DFT results

- magnesium zirconium nitride (MgZr2N) in R-3m, no. 166, dilute Pr dopant: DFT-r2SCAN Pr solution energy E_sol 0.62 eV, Pr solution enthalpy at saturation 1.42 eV, change in supercell volume due to one Pr atom 4.1 Å^3